A-lanthanum oxide, substitutional Ge impurity at the La site (Ge_La), charge -2, spin 1/2, about C1 symmetry, nucleus: O with 1 Ge at 1.98 Å and 5 La at 2.61 to 2.97 Å, 1.98 Å from the atom with the most spin; DFT-HSE06 (remark: this charge is never the stable one); site-projected net spin of p character (PAW sphere) 0.029 electrons
amorphous 2:1:2 indium-gallium-zinc oxide, O atom (neighbours Ga at 1.88 Å (which has 4 O), In at 2.06 Å (5 O), In at 2.30 Å (6 O); 2.24 Å from the defect) at an O vacancy (charge +2; the missing O was bonded to 2 In and 1 Ga; nearest metals Ga at 2.0 Å, In at 2.2 Å, In at 2.5 Å, Ga at 3.3 Å and Zn at 3.6 Å), broadening of 1 eV, energy axis shifted so the ZnO peak matches experiment; r2SCAN with half a core hole (remark: such values missed their lab check; a learned potential made the glass; includes a lasting rearrangement of the glass); 5th peak energy in O K-XANES (of 6 peaks) 542.2 eV; 6th peak energy in O K-XANES (of 6 peaks) 546.5 eV
monoclinic hafnium oxide, substitutional S impurity at the O site adjacent to a Cu interstitial (S_O–Cu_i), charge 0, spin 1/2, on the O site with 3 Hf at a mean 2.08 Å, about C1 symmetry, nucleus: Cu with 2 O at 1.98 to 2.31 Å, 1 S at 2.20 Å and 4 Hf at 2.65 to 2.84 Å, part of the defect and with the most spin; DD-PBE0 on HSE06 geometries (remark: transition-metal guests' couplings missed their lab check; this charge is never the stable one); isotropic hyperfine coupling constant a_iso for ⁶³Cu 2094 MHz; anisotropic part (A∥ − A_iso)/2 of the ⁶³Cu hyperfine interaction 43.5 MHz
amorphous 1:3:2 indium-gallium-zinc oxide, O atom (neighbours Ga at 1.84 Å (which has 3 O), Ga at 1.89 Å (4 O), Zn at 2.01 Å (4 O); 1.87 Å from the defect) at an O vacancy with one H 3.8 Å away (charge -1; as H on metal; the missing O was bonded to 3 Ga; the metals nearest to the vacant site are Ga at 1.4 Å, In at 2.1 Å, Zn at 2.4 Å, Ga at 3.3 Å and Ga at 3.4 Å); LAK ΔSCF on r2SCAN geometries (remark: not checked against measurements; a learned potential made the glass; metals trap two of the electrons, and in HSE06 such forms are almost never as stable as charge +1; without the cell's charged background, about 0.2 eV higher per unit of positive charge); ΔBE(O 1s) relative to the O mean in the defect-free film -0.53 eV
cubic Y2O3 in Ia-3, Cu on Y's site, charge +2, spin 1, on the Y site with 6 O at a mean 2.28 Å, about C1 symmetry, nucleus: Cu with 4 O at 1.85 to 1.90 Å, part of the defect, 3.05 Å from the atom with the most spin; r2SCAN on HSE06 geometries (remark: not checked against measurements; a lower, rearranged state exists); ⁶³Cu quadrupole coupling constant CQ 76.9 MHz
amorphous In-Ga-Zn oxide (In:Ga:Zn = 1:2:1), O atom (bonded to 1 In and 2 Ga; 3.66 Å from the defect) at an O vacancy holding one H (charge -1; as H on metal; the missing O was bonded to 1 In, 1 Ga and 1 Zn; nearest metals Zn at 1.7 Å, Ga at 1.9 Å, In at 2.6 Å, Ga at 3.0 Å and Ga at 3.4 Å); HSE06 on r2SCAN geometries (remark: such values missed their lab check; a learned potential made the glass; it may ionize in a larger cell; metals trap two of the electrons, and in HSE06 such forms are almost never as stable as charge +1); ¹⁷O quadrupole coupling constant (C_Q) -3.75 MHz
near-interfacial V_O defect with one Cl atom added, a-HfO2 on a-SiO2, 2.7 Å into the a-HfO2 from interface 1; DFT-HSE06 (remark: one site in one model); net spin moment of the cell at charge -3 0.00 μB; shortest bond length of the Cl atom, to Hf, charge state -3 2.538 angstrom; IAO charge of the Cl atom, charge state -3 -0.24 e
amorphous In-Ga oxide (In:Ga = 2:1), O atom (neighbours Ga at 2.00 Å (which has 6 O), In at 2.09 Å (6 O), In at 2.14 Å (6 O), In at 2.24 Å (6 O)), defect-free, quenched sample 3; LAK ΔSCF on r2SCAN geometries (remark: not checked against measurements; a learned potential made the glass); ΔBE(O 1s) relative to the O mean in the defect-free film -0.38 eV
gas-phase dissociative electron attachment e⁻ + Pt(allyl)2 → Pt(allyl) + allyl⁻; CCSD(T)//ωB97X-D3(BJ) (remark: not checked against measurements); thermochemical onset at 0 K 3.63 eV
As on Ga's site with added H near the interface of Al2O3 on cation-terminated In0.5Ga0.5As(001), In0.5Ga0.5As side, 3.1 Å from interface 1, i.e. the upper (001) face of In0.5Ga0.5As with cation termination meeting Al2O3; DFT-r2SCAN (remark: one site in one model; the defect moves or rebonds away from this site; its depth differs with its charge; not checked against measurements); binding energy of H relative to a free H atom (positive if bound), charge state 0 before and after binding 1.75 eV
exchange reaction ReF6(g) + SiH2Cl2(g) → ReHF5(g) + SiHCl2F(g); ωB97X-D3(BJ); Δ‡S at 298 K and 1 bar (doublet PES, referenced to separated reactants) -165.9 J/(mol K); ZPE correction to the doublet barrier height measured from the isolated reactants 8.4 kJ/mol
O vacancy near the interface of amorphous Al2O3 on monolayer WSe2, within amorphous Al2O3 at 4.1 Å from interface 1, bonded neighbors of site: 4 Al, EF − EV(monolayer WSe2) = 0, vs. molecular O2; HSE06+D3(BJ) (remark: one site in one model; includes a wider rearrangement of the stack; not converged with the cell's size; an unsure charge correction; a lower structure may be missing; not checked against measurements); formation energy (q = +2) 2.47 eV
cubic indium oxide, substitutional Ga impurity at the In site adjacent to an In vacancy defect (Ga_In–Vac_In), at In sites with 6 O neighbors (average 2.19 Å) and 6 O neighbors (average 2.19 Å), spin moment 3 μB in the +2 charge state and 2 μB in the +1 charge state; DFT-HSE06 (remark: the same atoms are lower as another defect; the carrier changes its orbital on the way; the host also self-traps holes; such barriers missed their lab check, and real ones can be far lower); Marcus barrier for valence-band hole capture by the +1 charge state 0.04 eV
tantalum in Im-3m, No. 229, Rh diffusing by the vacancy mechanism, substituting for Ta, as a complex with a vacant Ta site; PBEsol on r2SCAN geometries (remark: the same calculation in r2SCAN missed its lab check on differences between solutes); Q with thermal equilibrium vacancies 4.71 eV; diffusion activation energy at constant vacancy concentration 1.43 eV
amorphous 3:2:1 indium-gallium-zinc oxide, O atom (bonded to 2 In and 1 Ga; 2.74 Å from the defect) at interstitial H (charge -1; as a hydroxyl; nearest metals Ga at 2.4 Å, Ga at 2.5 Å, In at 2.6 Å, In at 2.9 Å and Ga at 3.3 Å); DFT-r2SCAN (remark: such values missed their lab check; a learned potential made the glass; metals trap two of the electrons, and in HSE06 such forms are almost never as stable as charge +1); ¹⁷O quadrupole coupling constant (C_Q) 5.48 MHz; quadrupolar asymmetry parameter ηQ 0.44
calcium fluoride in Fm-3m, No. 225, substitutional O impurity at the F site (O_F), total magnetic moment 1 μB for q = 0 and 0 μB for q = -1; DFT-r2SCAN; mass-weighted structural difference ΔQ = (Σ mi ΔR_i²)^½ between charge states 0 and -1 3.00 amu^½ Å; maximum atomic displacement between charge states 0 and -1 0.23 angstrom
interstitial O near the interface of SiO2 on the polar faces of Al0.25Ga0.75N, 0.4 Å into the amorphous SiO2 from interface 2, the N face, (000-1), of Al0.25Ga0.75N against SiO2, bonded to 1 N + 1 Si at charge +1, bonded to 1 Al + 1 Ga + 1 Si at charge -2; HISS (remark: one site in one model; not converged with the cell's size; the same calculation in HSE06 missed its lab check); trap energy ET − EV for the 0/-2 transition, with respect to the Al0.25Ga0.75N valence band 3.56 eV
NiSi(010) surface step Si3H8(ad) → SiH3SiH2SiH2(ad) + H(ad) (Ni/Si-terminated, cell edges b < a < c); optB88-vdW//rev-vdW-DF2 (remark: not checked against measurements; an adsorbate has partly split); ΔE_rxn (species adsorbed separately) -0.94 eV
diamond cubic Si in Fd-3m, Ge on Si's site next to Pt on Si's site, net spin 0 μB at charge +2 and 1 μB at charge +1; DFT-r2SCAN (remark: the pair isn't bound at some charges; one charge would lose its carrier to a band; such values missed their lab check); energy released on relaxing charge state +2 from the equilibrium geometry of charge state +1 to its own 0.10 eV; Huang–Rhys factor in charge state +2, starting from the geometry of charge state +1 6.7; effective vibrational quantum ħΩ at charge +2 along the generalized coordinate Q between charge states +2 and +1 15 meV; energy released on relaxing charge state +1 from the equilibrium geometry of charge state +2 to its own 0.03 eV; Huang–Rhys factor in charge state +1, starting from the geometry of charge state +2 2.3; effective vibrational quantum ħΩ at charge +1 along the generalized coordinate Q between charge states +2 and +1 15 meV
bare GaN(10-10), ordered monolayer of the amine C6H7N (R-NH2 → RNH2*, R = phenyl); optB88-vdW on rev-vdW-DF2 geometries (remark: not checked against measurements; a small difference, which magnifies errors; at one density or more, protons moved, so the layer isn't quite the equation's product); differential reaction energy per molecule from 2.43 to 3.04 molecules/nm² (negative = favorable) -3.4 eV; differential reaction energy per molecule from 3.04 to 4.06 molecules/nm² (negative = favorable) -2.0 eV
Al3Ni2 in P-3m1, No. 164, Sb diffusing by the vacancy mechanism, substituting for Al, as a complex with a vacant Al site; optB86b-vdW on r2SCAN geometries (remark: not checked against measurements; an upper bound; activation energies built on it missed their lab check); barrier to migration parallel to the (001) plane 1.32 eV; Em (3D), upper bound 1.86 eV; highest saddle-point energy for solute jumps, relative to the most stable solute–vacancy pair 1.08 eV
alpha-cristobalite SiO2 (101) surface carrying 4.9 × 10¹⁴ single silanols/cm², band of the O-H stretch of hydrogen-bonded OH bonded to Si (one mode per cell) at the reacting site after the step O-Ru(C5H5)* + H2O → O-Ru(OH)* + CpH (earlier: RuCp2 binds at O-H and loses Cp as CpH), 1.6 nm² supercell; DFT-PBEsol (remark: such values missed their lab check in r2SCAN+rVV10; the product may have lower forms); harmonic frequency 3113 cm^-1
gaseous RhCp(vtms)(CO), name: carbonyl(cyclopentadienyl)(vinyltrimethylsilane)rhodium; binary-encounter-Bethe (BEB) theory on G0W0 levels//ωB97X-D3(BJ) (remark: not checked against measurements); kiz (Maxwellian, Te = 2 eV) 1.7e-15 m³/s; kiz (Maxwellian, Te = 3 eV) 1.1e-14 m³/s; kiz (Maxwellian, Te = 5 eV) 6.3e-14 m³/s; kiz (Maxwellian, Te = 10 eV) 3e-13 m³/s
boron nitride in F-43m, No. 216, antisite B on the N sublattice (B_N), total magnetic moment 1 μB for q = +1 and 2 μB for q = 0; HISS (remark: the spin is unsure; a lower electronic state was found; other motions may carry the capture; such barriers missed their lab check, and real ones can be far lower); Marcus barrier for valence-band hole capture by the 0 charge state 0.04 eV
ordered AlSb0.75As0.25 in P-43m, No. 215, substitutional H impurity at the Sb site (H_Sb), alloy with ordered site occupancies; r2SCAN+rVV10; unpaired-electron count n_unp at a net charge of +2 0.0; unpaired-electron count n_unp at a net charge of 0 0.0; unpaired-electron count n_unp at a net charge of -1 1; unpaired-electron count n_unp at a net charge of -2 0.0; local magnetic moment on the H atom in charge state -1, within its PAW sphere -0.01 μB
alpha-alumina in R-3c, No. 167, substitutional Re impurity at the Al site (Re_Al), charge +1, spin 3/2, about C3 symmetry, nucleus: Al with 6 O at 1.85 to 1.98 Å, 3.53 Å from the atom with the most spin, mean of 3 alike; DD-PBE0 on HSE06 geometries; spin density integrated over the atom's Voronoi cell 0.004 electrons
a-InGaZnO4 (cooling rate 3 K/ps), H atom (neighbours In at 1.78 Å (which has 4 O); nearest O at 2.49 and 2.50 Å) at interstitial H (charge -1; as H on metal; nearest metals In at 1.8 Å, Zn at 2.5 Å, Ga at 2.9 Å, In at 3.1 Å and Ga at 3.1 Å); LAK on r2SCAN geometries (remark: such values missed their lab check, which had only other elements; a learned potential made the glass; usually not the lowest form at this charge; includes a lasting rearrangement of the glass); ²H quadrupolar coupling constant (C_Q) 0.055 MHz; quadrupolar asymmetry parameter ηQ 0.08
a-ZrSiO4, one Ar atom; PBE0-D3(BJ) on r2SCAN+rVV10 geometries (remark: not checked against measurements; a learned potential made the glass); solution energy at the most stable site (relative to the free gas, negative if bound, median of 5 cells) 0.32 eV
reaction Cu(hfac)(cod)(g) + 8 O3(g) + 5/2 H2(g) → Cu(s) + cod(g) + 5 CO2(g) + 8 O2(g) + 6 HF(g), cod: 1,5-cyclooctadiene, hfac: hexafluoroacetylacetonate; RPBE//rev-vdW-DF2 (remark: this method missed its lab check, putting depositions too far uphill); ΔE_rxn (electronic) -32.23 eV; Gibbs reaction energy at 200 °C, all gases at 1 bar each -38.11 eV; Gibbs reaction energy at 300 °C, all gases at 1 bar each -39.40 eV; Gibbs reaction energy at 400 °C, all gases at 1 bar each -40.66 eV
cleavage of the Si–H bond in the silicon cluster model SiH(SiH3)F–H by HF in aqueous solution, microsolvated by 3 extra waters, 1 mol/L etchant, associative route; PBE0-D3(BJ)/SMD//B3LYP-D4 (remark: this method missed its lab check); Gibbs free energy of the reactant complex relative to the separated reactants at 25 °C 27.4 kJ/mol; ΔG of the adduct intermediate with respect to the separate reactants at 25 °C 32.5 kJ/mol; Gibbs energy change from the separated reactants to transition state 2 (Si–H bond scission accompanied by hydrogen transfer) at 25 °C 51.4 kJ/mol; G_rel of the product complex (25 °C, reference: infinitely separated reactants) -51.5 kJ/mol
a-GaZnO (Ga:Zn = 1:5), Zn atom (bonded to 4 O; 3.73 Å from the defect) at interstitial H (charge +1; as a hydroxyl; nearest metals Zn at 2.3 Å, Zn at 2.3 Å, Zn at 2.5 Å, Zn at 2.6 Å and Zn at 2.6 Å); HSE06 on r2SCAN geometries (remark: such values missed their lab check; a learned potential made the glass; the sign means little, as η is near 1); zinc-67 quadrupolar coupling C_Q -31.5 MHz
β-gallium oxide in C2/m, No. 12, substitutional Hf impurity at the Ga site adjacent to a Ga vacancy defect (Hf_Ga–Vac_Ga), on Ga bonded to 4 O at 1.84 Å on average and Ga bonded to 4 O at 1.84 Å on average, magnetization 1 μB per cell at charge -1 and 0 μB per cell at charge -2, not the lowest-energy form at charge -1; DFT-HSE06 (remark: it has rearranged away from the named sites; one charge is never the lowest (negative U); such values missed their lab check); PL FWHM (0 K, electron capture, initial charge -1) 0.58 eV